Computed values

Li₃NiCoMnO₆ in C2 / r2SCAN+U / distance to the next valence band of its spin 0.06 eV
Rb3PuF6 in P21/c / DFT-r2SCAN / distance to the next valence band of its spin 0.00 eV
C₁₀H₃₂CuN₂O₁₄P₄ in P1̄ / r2SCAN+rVV10 / distance to the next valence band of its spin 0.41 eV / distance to the valence top of the other spin 0.10 eV
La₂Cu₂O₅ in P1̄ / DFT-r2SCAN / distance to the next valence band of its spin 0.03 eV
LiAcIrO₅ in C2/c / DFT-r2SCAN / distance to the next valence band of its spin 0.02 eV
Y₄CuO₇ in C2/m / DFT-r2SCAN / distance to the next valence band of its spin 0.84 eV
CsCoZrSe₃ in P2₁/m / r2SCAN+rVV10 / distance to the next valence band of its spin 0.25 eV
AgVAsO₆ in C2/c / DFT-r2SCAN / distance to the next valence band of its spin 0.00 eV
MgTcF₆ in P3̄1c / DFT-r2SCAN / distance to the next valence band of its spin 0.00 eV
Cs2MnCl4F2 in I4/mmm / r2SCAN+U+rVV10 / distance to the next valence band of its spin 0.40 eV
Li₂TlCoO₄ in I4̄2m / r2SCAN+U / distance to the next valence band of its spin 1.14 eV / distance to the valence top of the other spin 0.42 eV
Na₂CoS₂ in Ibam / DFT-r2SCAN / distance to the next valence band of its spin 0.17 eV
beta-LiVO(AsO₄) / r2SCAN+U / distance to the next valence band of its spin 0.00 eV
HgInZrI₆ in P312 / r2SCAN+rVV10 / distance to the next valence band of its spin 0.36 eV
SrCaCrNbO6 in Pc / r2SCAN+U / distance to the next valence band of its spin 0.00 eV
beta-MnO₂ / r2SCAN+U / distance to the next valence band of its spin 0.45 eV
Rb2OsBr5Cl in I4mm / r2SCAN+rVV10 / distance to the next valence band of its spin 0.43 eV
Cs3Cr2I9 in R-3c / r2SCAN+U+rVV10 / distance to the next valence band of its spin 0.08 eV
KBa2USe5 in Immm / r2SCAN+rVV10 / distance to the next valence band of its spin 0.26 eV
InVTe₃ in P2₁/m / r2SCAN+rVV10 / distance to the next valence band of its spin 0.08 eV
MgFeSiO₄ olivine / r2SCAN+U / distance to the next valence band of its spin 0.00 eV
Rb2PbNiCl6 in Fm-3m / r2SCAN+U+rVV10 / distance to the next valence band of its spin 0.47 eV
NaCu6InO8 in Pm-3 / DFT-r2SCAN / distance to the next valence band of its spin 0.09 eV
Mn(NH3)2Cl2 in C2/m / r2SCAN+U+rVV10 / distance to the next valence band of its spin 0.71 eV
CsNaTcF₆ in P3̄1c / DFT-r2SCAN / distance to the next valence band of its spin 0.00 eV / distance to the valence top of the other spin 2.74 eV
KCaRuCl6 in P-31c / r2SCAN+rVV10 / distance to the next valence band of its spin 0.00 eV
KFeRhSe3 in P-1 / DFT-r2SCAN / distance to the next valence band of its spin 0.40 eV
KCu₇CdO₂(SeO₃)₂Cl₉ in C2/m / DFT-r2SCAN / distance to the next valence band of its spin 0.02 eV
CrCmS₃ in Pnma / DFT-r2SCAN / distance to the next valence band of its spin 0.00 eV
Ra3MnTa2O9 in P-3m1 / r2SCAN+U / distance to the next valence band of its spin 0.00 eV
Ba₂CeMoO₆ in I4/m / r2SCAN+U / distance to the next valence band of its spin 0.00 eV
K₃Ac₂NpSe₆ in C2/m / r2SCAN+rVV10 / distance to the next valence band of its spin 0.00 eV